First-principles data

When the etch step (*Si)2(*SiCl)SiCl + MeOH(g) → (*Si)2(*SiCl)Si(OCH3) + HCl(g) (MeOH replacing Cl) on (2×1)-reconstructed Si(100) surface with each dimer atom capped by a single Cl (1.18 nm² cell) is calculated with r²SCAN+rVV10 (remark: its k-points omit Γ, so the gap may be too wide), the bottom of the slab's unoccupied states relative to vacuum at the end of the step, with any evolved gas removed is -4.40 eV.